* (001)-(2×1) surface of Si, clean away from the reaction site, reaction PHC(CH3)3* → PC(CH3)3* + H* (decomposition of an adsorbed fragment; the group's H moves to a surface Si atom that is three or more bonds from its site, and its P atom bonds to a surface Si atom that is two bonds from its site) at the two atoms of one dimer (Si-PHC(CH3)3 and Si-H), lateral cell area of 2.36 nm²: transition-state theory on r2SCAN+rVV10 (remark: this method missed its lab check on barriers) log10[k(400 °C)/s⁻¹] 6.4, log10[k(600 °C)/s⁻¹] 7.8, log10[k(800 °C)/s⁻¹] 8.8, log10[k(1000 °C)/s⁻¹] 9.4
* gas-phase reaction Ir(cod)Cp → Ir(cyclo[CH2CH2CHCHCH2CHCHCH])Cp + H, cod: 1,5-cyclooctadiene: a collision-limit estimate on r2SCAN-D4//PBE0-D3(BJ) with Lindemann falloff (remark: not checked against measurements) log10 of an upper bound on the rate constant in s⁻¹ at 300 °C, in 100 Pa of N2 -15.3
* monoclinic HfO2, carbon–magnesium defect pair (C_O–Mg_Hf), charge +2, at a 3-fold site of O, C1 symmetry, local vibrational mode: the 2nd highest of 3, mainly a stretch of O-C: r2SCAN meta-GGA fractional contribution of the defect's carbon atom to the kinetic energy of the mode 0.60, mode kinetic energy fraction on O at 1.33 Å from the defect's C 0.33, mode kinetic energy fraction on O at 1.31 Å from the defect's C 0.06
* unsupported 6-cation-layer Hf0.5Zr0.5O2 (-111) slab cleaved from the monoclinic P21/c phase, plane-by-plane Hf/Zr ordering, uncovered surfaces: one-shot HSE06 on r2SCAN+rVV10 orbitals and geometries (remark: not checked against measurements) E_surf (mean of both faces) 1.08 J m-2, ΔE_tot w.r.t. the bulk P21/c phase 247.6 meV per cation
* gas-phase dissociative ionization e⁻ + ZnMeCl → ZnCl⁺ + CH3 + 2 e⁻: B2GP-PLYP-D3(BJ)//ωB97X-D3(BJ) (remark: not checked against measurements) 0 K thermochemical threshold energy 12.05 eV
* hydroxylated α-Al2O3(0001), with 15.3 bridging OH per nm², band of the bend of OH bonded to two Al (mixed with the rock of CH3 bonded to Si; the lower in wavenumber of 2 such; 2 modes per cell) at the reacting site after the step O-H* + SiMe2(NMe2)2 → O-SiMe2(NMe2)* + HNMe2, 1.4 nm² cell: r2SCAN+rVV10 (remark: not checked against measurements; the product may have lower forms; less sure, as it couples to atoms that were held) infrared intensity per cell for polarization perpendicular to the surface 15 km/mol
* NbNiTe5 (space group Cmcm), r2SCAN structure, axes a < b < c: PBEsol + Boltzmann transport with a constant relaxation time (remark: the same calculation in r2SCAN missed its lab check on Hall coefficients for a constant mean free path; without dispersion, so weakly bound layers or chains may lie too far apart; a component's sign depends on the scattering that is assumed; so anisotropic that a polycrystal's value can lie far from the mean) initial slope dρ_H/dB of the ordinary Hall resistivity for B ∥ a at 295 K (negative if electron-like) -26.7 ×10⁻¹⁰ m³/C, weak-field ordinary Hall coefficient at 295 K with the magnetic field along the b axis 4.52 ×10⁻¹⁰ m³/C, ordinary part of the weak-field Hall coefficient at 295 K for H//c (R_H < 0 if electron-like) -1.41 ×10⁻¹⁰ m³/C, ordinary R_H at 295 K (low-field limit, directional average, negative if electron-like) -7.85 ×10⁻¹⁰ m³/C
* OH-terminated amorphous SiO2 (4.1 OH nm⁻²), Cl atom (bonded to Zr; one of 4 alike) of intact adsorbed ZrCl4, adsorbate coverage of 0.69 per nm²: r2SCAN+rVV10 (remark: one small patch, and a learned potential made the glass; the surface is metastable, as it has a lower form) internuclear distance of the chlorine-zirconium bond 2.44 Å, height above the topmost non-hydrogen atom of the adsorbate-free surface 0.6 Å
* substitutional chlorine impurity (Cl_O) in an amorphous oxide of In and Ga in the atomic ratio 3:1: HISS (remark: a learned potential made the glass; not checked against measurements) RMS deviation of the O vacancy filling reaction energy from its site average (source ½Cl2, q = +2 unfilled and +1 filled, electron chemical potential at the CBM) 0.55 eV
* ZrO2 in non-crystalline form, from 5 simulation cells, each containing 108 atoms: PBE0-D3(BJ) on r2SCAN+rVV10 geometries (remark: a learned potential made the glass) calculated median energy gap at the Gamma point, counting tail states 5.90 eV
* single Ni atom adsorbed at an A-type, square-microfaceted step of Ru(0001): r2SCAN+rVV10 (remark: this method missed its lab check on barriers; the program warned about an electronic state; the slab's magnetism may be an artefact) E_hop for descent over the step (from the upper edge) 0.628 eV, Schwoebel barrier for hopping over the step edge (descent saddle less terrace saddle) 0.449 eV
* InGaZnO4 in a low-density amorphous state at 4.75 g/cm³, In atom (bonded to 5 O; 3.30 Å from the defect) at an O vacancy holding two H (charge 0; as two H on metals; the missing O was bonded to 2 In, 1 Ga and 1 Zn; nearest metals Zn at 2.0 Å, Ga at 2.4 Å, In at 2.5 Å, In at 2.5 Å and Ga at 3.3 Å): r2SCAN meta-GGA (remark: such values missed their lab check, which had only other elements; a learned potential made the glass) quadrupole coupling constant C_Q of ¹¹⁵In 204 MHz, asymmetry η_Q of the quadrupole coupling tensor 0.75
* Ti adatom on Cu(110): transition-state theory on PBEsol with r2SCAN+rVV10's prefactor (remark: the same calculation in r2SCAN+rVV10 missed its lab check on barriers; the adatom is metastable, as it's lower once it enters or rearranges the surface) hopping rate per path in the second easiest direction at 25 °C 5.2e-17 s⁻¹, hopping rate per path in the second easiest direction at 100 °C 3.5e-11 s⁻¹, hopping rate per path in the second easiest direction at 250 °C 0.00015 s⁻¹, hopping rate per path in the second easiest direction at 400 °C 0.72 s⁻¹
* 4H-SiC, nitrogen-on-carbon substitution (N_C), 4H phase, 1×10²⁰ cm⁻³ defects on C h sites, charge state +1, without free-carrier scattering: r2SCAN + T-matrix and Boltzmann transport (remark: this method missed its lab check on dopants that give free carriers; the defect's scattering is probably a little low) average phonon-defect relaxation rate 1/τ at 2 THz, force-constant change only 0.0026 ns⁻¹, average phonon-defect relaxation rate 1/τ at 3 THz, force-constant change only 0.015 ns⁻¹, average phonon-defect relaxation rate 1/τ at 4 THz, force-constant change only 0.054 ns⁻¹, average phonon-defect relaxation rate 1/τ at 6 THz, force-constant change only 0.35 ns⁻¹, average phonon-defect relaxation rate 1/τ at 8 THz, force-constant change only 1.8 ns⁻¹, average phonon-defect relaxation rate 1/τ at 12 THz, force-constant change only 11 ns⁻¹
* B1 MgO, interstitial platinum atom (Pt_i): r2SCAN with HSE06 band edges (remark: a lower state may be missing; such peaks were too low in GaN) peak photon energy emitted if electron capture by the +1 charge state is radiative 2.35 eV
* Pd3Te2 (space group Cmcm), DFT-r2SCAN optimised structure, a_0 < c_0 < b_0: HSE06 hybrid DFT ballistic conductance per unit area across the (001) plane 0.639 ×10¹⁵ S/m², ballistic conductance per unit area across the (100) plane 0.605 ×10¹⁵ S/m², ballistic conductance per unit area across the (010) plane 0.412 ×10¹⁵ S/m², ballistic conductance per unit area across the (110) plane 0.591 ×10¹⁵ S/m², ballistic conductance per unit area across the (101) plane 0.618 ×10¹⁵ S/m², ballistic conductance per unit area across the (011) plane 0.612 ×10¹⁵ S/m²